ULiCsTe3 in Cmcm, no. 63 by r2SCAN+rVV10 → quadrupole coupling size (Li) 0.039 MHz, highest NQR line (Li) 0.022 MHz